{"formula": "monoclinic As1 La4 Se2 Si1", "sg": "P2/m", "xc": "r2SCAN+rVV10", "La 5d orbital occupancy per atom": 2.0, "La 4f orbital occupancy per atom": 0.2, "occupied La 4f band center relative to the Fermi level [eV]": -2.08, "Si 3p orbital occupancy per atom": 3.0, "occupied Si 3p band center relative to the Fermi level [eV]": -1.28, "As 4s orbital occupancy per atom": 1.5}
{"formula": "monoclinic O33 Ta12 W1", "sg": "C2", "xc": "r²SCAN", "Ta 5d orbital occupancy per atom": 2.3, "barycentre of the filled part of the Ta 5d band referenced to the valence band edge Ev [eV]": -4.02, "W 5d orbital occupancy per atom": 3.1, "barycentre of the filled part of the W 5d band referenced to the valence band edge Ev [eV]": -4.70, "O 2p orbital occupancy per atom": 4.9, "barycentre of the filled part of the O 2p band referenced to the valence band edge Ev [eV]": -2.80}
{"formula": "hexagonal Mg1 Rh1 Sn1", "sg": "P6̄2m", "xc": "r²SCAN", "Rh 4d orbital occupancy per atom": 8.7, "occupied Rh 4d band center relative to the Fermi level [eV]": -2.32, "Sn 5s orbital occupancy per atom": 1.5, "occupied Sn 5s band center relative to the Fermi level [eV]": -7.81, "Sn 5p orbital occupancy per atom": 3.0, "occupied Sn 5p band center relative to the Fermi level [eV]": -3.41}
{"formula": "orthorhombic Ag1 Mg2 Sc1", "sg": "Cmcm", "xc": "r²SCAN", "Sc 3d orbital occupancy per atom": 2.0, "occupied Sc 3d band center relative to the Fermi level [eV]": -1.14, "Ag 4d orbital occupancy per atom": 9.8, "occupied Ag 4d band center relative to the Fermi level [eV]": -5.46}
{"formula": "Sr2PbO4-type Mn₂GeO₄", "xc": "r2SCAN+U", "Mn 3d orbital occupancy per atom": 5.2, "barycentre of the filled part of the Mn 3d band referenced to the valence band edge Ev [eV]": -3.06, "Ge 4s orbital occupancy per atom": 0.6, "barycentre of the filled part of the Ge 4s band referenced to the valence band edge Ev [eV]": -9.05, "Ge 4p orbital occupancy per atom": 0.9, "barycentre of the filled part of the Ge 4p band referenced to the valence band edge Ev [eV]": -6.19}
{"formula": "ScZr2FeCu2Al3", "sg": "Amm2", "xc": "r²SCAN", "Cu 3d orbital occupancy per atom": 9.6, "occupied Cu 3d band center relative to the Fermi level [eV]": -3.53, "Al 3p orbital occupancy per atom": 2.5, "occupied Al 3p band center relative to the Fermi level [eV]": -2.89}
{"formula": "cubic pyrochlore Y₂Ge₂O₇", "xc": "r²SCAN", "O 2p orbital occupancy per atom": 5.0, "barycentre of the filled part of the O 2p band referenced to the valence band edge Ev [eV]": -2.23}
{"formula": "orthorhombic Cu1 Li1 O9 P3", "sg": "P2₁2₁2₁", "xc": "r2SCAN+U", "Cu 3d orbital occupancy per atom": 9.1, "barycentre of the filled part of the Cu 3d band referenced to the valence band edge Ev [eV]": -2.89, "P 3p orbital occupancy per atom": 1.1, "barycentre of the filled part of the P 3p band referenced to the valence band edge Ev [eV]": -6.01, "O 2p orbital occupancy per atom": 5.0, "barycentre of the filled part of the O 2p band referenced to the valence band edge Ev [eV]": -3.24}
{"formula": "monoclinic Au2 Sb2 Sr1", "sg": "P2₁/m", "xc": "r2SCAN+rVV10", "Au 5d orbital occupancy per atom": 9.7, "occupied Au 5d band center relative to the Fermi level [eV]": -5.06, "Sb 5s orbital occupancy per atom": 1.8, "occupied Sb 5s band center relative to the Fermi level [eV]": -9.63, "Sb 5p orbital occupancy per atom": 3.9, "occupied Sb 5p band center relative to the Fermi level [eV]": -3.45}
{"formula": "tetragonal As2 Mg1 Ru2", "sg": "I4/mmm", "xc": "r²SCAN", "Ru 4d orbital occupancy per atom": 7.6, "occupied Ru 4d band center relative to the Fermi level [eV]": -2.76, "As 4s orbital occupancy per atom": 1.6, "occupied As 4s band center relative to the Fermi level [eV]": -12.35, "As 4p orbital occupancy per atom": 3.5, "occupied As 4p band center relative to the Fermi level [eV]": -5.09}
{"formula": "Y6PdP2Se3", "sg": "C2/m", "xc": "r²SCAN", "Y 4d orbital occupancy per atom": 2.0, "Pd 4d orbital occupancy per atom": 9.3, "occupied Pd 4d band center relative to the Fermi level [eV]": -3.64, "P 3p orbital occupancy per atom": 4.0, "occupied P 3p band center relative to the Fermi level [eV]": -3.25, "Se 4p orbital occupancy per atom": 4.7}
{"formula": "tetragonal Cu3 Mn1 Pd12", "sg": "P4/mmm", "xc": "r²SCAN", "Mn 3d orbital occupancy per atom": 5.4, "occupied Mn 3d band center relative to the Fermi level [eV]": -2.91, "Pd 4d orbital occupancy per atom": 9.3, "occupied Pd 4d band center relative to the Fermi level [eV]": -2.68, "Cu 3d orbital occupancy per atom": 9.8, "occupied Cu 3d band center relative to the Fermi level [eV]": -2.06}
{"formula": "orthorhombic Al1 Cs2 Na1 Sb2", "sg": "Ibam", "xc": "r2SCAN+rVV10", "Cs 5p orbital occupancy per atom": 5.9, "barycentre of the filled part of the Cs 5p band referenced to the valence band edge Ev [eV]": -9.57, "Al 3p orbital occupancy per atom": 2.0, "Sb 5s orbital occupancy per atom": 1.6, "barycentre of the filled part of the Sb 5s band referenced to the valence band edge Ev [eV]": -8.23, "Sb 5p orbital occupancy per atom": 4.3}
{"formula": "triclinic C₁₄H₆Dy₂K₂O₁₈", "sg": "P1̄", "xc": "r2SCAN+rVV10", "K 3p orbital occupancy per atom": 6.0, "barycentre of the filled part of the K 3p band referenced to the valence band edge Ev [eV]": -11.21, "Dy 5d orbital occupancy per atom": 1.2, "barycentre of the filled part of the Dy 5d band referenced to the valence band edge Ev [eV]": -4.18, "H 1s orbital occupancy per atom": 0.5, "barycentre of the filled part of the H 1s band referenced to the valence band edge Ev [eV]": -6.25}
{"formula": "Tb-AV-22 (K₃TbSi₃O₈(OH)₂)", "xc": "r²SCAN", "K 3p orbital occupancy per atom": 6.0, "barycentre of the filled part of the K 3p band referenced to the valence band edge Ev [eV]": -11.37, "Tb 5d orbital occupancy per atom": 1.2, "barycentre of the filled part of the Tb 5d band referenced to the valence band edge Ev [eV]": -2.26, "H 1s orbital occupancy per atom": 0.4, "barycentre of the filled part of the H 1s band referenced to the valence band edge Ev [eV]": -6.19}
{"formula": "hexagonal Ga3 Ir2 Ti3", "sg": "P6̄2m", "xc": "r²SCAN", "Ti 3d orbital occupancy per atom": 2.8, "occupied Ti 3d band center relative to the Fermi level [eV]": -2.47, "Ir 5d orbital occupancy per atom": 7.9, "occupied Ir 5d band center relative to the Fermi level [eV]": -3.65, "Ga 4s orbital occupancy per atom": 1.1, "occupied Ga 4s band center relative to the Fermi level [eV]": -6.75}
{"formula": "monoclinic Bi5 Nb2 O12", "sg": "C2/m", "xc": "r²SCAN", "Bi 6s orbital occupancy per atom": 1.8, "barycentre of the filled part of the Bi 6s band referenced to the valence band edge Ev [eV]": -9.78, "Bi 6p orbital occupancy per atom": 1.3, "barycentre of the filled part of the Bi 6p band referenced to the valence band edge Ev [eV]": -5.42, "Nb 4d orbital occupancy per atom": 2.7, "barycentre of the filled part of the Nb 4d band referenced to the valence band edge Ev [eV]": -5.19}
{"formula": "orthorhombic Co2 Sn1 Zr2", "sg": "Cmmm", "xc": "r²SCAN", "Sn 5p orbital occupancy per atom": 3.0, "occupied Sn 5p band center relative to the Fermi level [eV]": -3.00}
{"formula": "orthorhombic In4 Pd1 Sr1", "sg": "Cmcm", "xc": "r²SCAN", "Pd 4d orbital occupancy per atom": 9.3, "occupied Pd 4d band center relative to the Fermi level [eV]": -3.32, "In 5s orbital occupancy per atom": 1.2, "occupied In 5s band center relative to the Fermi level [eV]": -5.33, "In 5p orbital occupancy per atom": 2.1, "occupied In 5p band center relative to the Fermi level [eV]": -2.76}
{"formula": "tetragonal Ca1 Fe1 O2", "sg": "P4̄2₁m", "xc": "r2SCAN+U", "Fe 3d orbital occupancy per atom": 6.1, "barycentre of the filled part of the Fe 3d band referenced to the valence band edge Ev [eV]": -3.56, "O 2p orbital occupancy per atom": 5.3, "barycentre of the filled part of the O 2p band referenced to the valence band edge Ev [eV]": -3.03}
{"formula": "trigonal Cl6 In1 Ni1 Tl1", "sg": "P312", "xc": "r2SCAN+U+rVV10", "Tl 6s orbital occupancy per atom": 2.0, "barycentre of the filled part of the Tl 6s band referenced to the valence band edge Ev [eV]": -2.77, "Tl 6p orbital occupancy per atom": 0.7, "Ni 3d orbital occupancy per atom": 8.3, "barycentre of the filled part of the Ni 3d band referenced to the valence band edge Ev [eV]": -3.32, "In 5s orbital occupancy per atom": 0.8}
{"formula": "NaCu3TiTe4", "sg": "P-43m", "xc": "r2SCAN+rVV10", "Cu 3d orbital occupancy per atom": 9.8, "barycentre of the filled part of the Cu 3d band referenced to the valence band edge Ev [eV]": -2.11, "Ti 3d orbital occupancy per atom": 2.9, "barycentre of the filled part of the Ti 3d band referenced to the valence band edge Ev [eV]": -2.17, "Te 5s orbital occupancy per atom": 1.8, "barycentre of the filled part of the Te 5s band referenced to the valence band edge Ev [eV]": -11.30}
{"formula": "ZnGa4Al", "sg": "C2/c", "xc": "r²SCAN", "Zn 3d orbital occupancy per atom": 9.9, "occupied Zn 3d band center relative to the Fermi level [eV]": -7.82, "Ga 4s orbital occupancy per atom": 1.2, "occupied Ga 4s band center relative to the Fermi level [eV]": -5.74, "Ga 4p orbital occupancy per atom": 2.0, "occupied Ga 4p band center relative to the Fermi level [eV]": -4.18}
{"formula": "tetragonal Co1 In8 Li2", "sg": "P4/mmm", "xc": "r²SCAN", "Co 3d orbital occupancy per atom": 8.0, "occupied Co 3d band center relative to the Fermi level [eV]": -1.36, "In 5s orbital occupancy per atom": 1.2, "occupied In 5s band center relative to the Fermi level [eV]": -5.35, "In 5p orbital occupancy per atom": 2.1, "occupied In 5p band center relative to the Fermi level [eV]": -3.34}
{"formula": "Fr6I5Cl", "sg": "C2/m", "xc": "r2SCAN+rVV10", "I 5p orbital occupancy per atom": 5.7, "barycentre of the filled part of the I 5p band referenced to the valence band edge Ev [eV]": -0.31, "Cl 3p orbital occupancy per atom": 5.8, "barycentre of the filled part of the Cl 3p band referenced to the valence band edge Ev [eV]": -1.10}
{"formula": "orthorhombic BaCl₂·H₂O", "sg": "Pnma", "xc": "r²SCAN", "Ba 5p orbital occupancy per atom": 6.0, "barycentre of the filled part of the Ba 5p band referenced to the valence band edge Ev [eV]": -10.22, "O 2p orbital occupancy per atom": 5.1, "barycentre of the filled part of the O 2p band referenced to the valence band edge Ev [eV]": -4.07, "H 1s orbital occupancy per atom": 0.4, "barycentre of the filled part of the H 1s band referenced to the valence band edge Ev [eV]": -6.75}
{"formula": "RbCuAuCl6", "sg": "P1", "xc": "r2SCAN+U+rVV10", "Rb 4p orbital occupancy per atom": 6.0, "barycentre of the filled part of the Rb 4p band referenced to the valence band edge Ev [eV]": -8.69, "Cu 3d orbital occupancy per atom": 9.3, "barycentre of the filled part of the Cu 3d band referenced to the valence band edge Ev [eV]": -3.31, "Au 5d orbital occupancy per atom": 9.0, "barycentre of the filled part of the Au 5d band referenced to the valence band edge Ev [eV]": -3.77}
{"formula": "tetragonal Al1 Au2 Ga1 Sr1", "sg": "P4/nmm", "xc": "r²SCAN", "Al 3p orbital occupancy per atom": 2.5, "occupied Al 3p band center relative to the Fermi level [eV]": -3.05}
{"formula": "monoclinic C₂₈H₁₈Br₄CuF₂N₂O₂", "sg": "C2", "xc": "r2SCAN+rVV10", "N 2p orbital occupancy per atom": 3.5, "barycentre of the filled part of the N 2p band referenced to the valence band edge Ev [eV]": -4.97, "H 1s orbital occupancy per atom": 0.7, "barycentre of the filled part of the H 1s band referenced to the valence band edge Ev [eV]": -6.27, "Cu 3d orbital occupancy per atom": 9.3, "barycentre of the filled part of the Cu 3d band referenced to the valence band edge Ev [eV]": -2.32}
{"formula": "BaIrZn2In", "sg": "P4/mmm", "xc": "r²SCAN", "Ba 5p orbital occupancy per atom": 6.0, "occupied Ba 5p band center relative to the Fermi level [eV]": -14.43, "Ir 5d orbital occupancy per atom": 8.4, "occupied Ir 5d band center relative to the Fermi level [eV]": -2.79, "Zn 3d orbital occupancy per atom": 10, "occupied Zn 3d band center relative to the Fermi level [eV]": -7.10}
{"formula": "tetragonal Co1 Fe2 N1 Zn1", "sg": "P4/mmm", "xc": "r²SCAN", "Fe 3d orbital occupancy per atom": 6.7, "occupied Fe 3d band center relative to the Fermi level [eV]": -2.76, "Co 3d orbital occupancy per atom": 7.8, "occupied Co 3d band center relative to the Fermi level [eV]": -2.29, "Zn 3d orbital occupancy per atom": 10, "occupied Zn 3d band center relative to the Fermi level [eV]": -7.49}
{"formula": "monoclinic Ge1 O2 V1", "sg": "C2/m", "xc": "r2SCAN+U", "O 2p orbital occupancy per atom": 5.0, "occupied O 2p band center relative to the Fermi level [eV]": -5.05}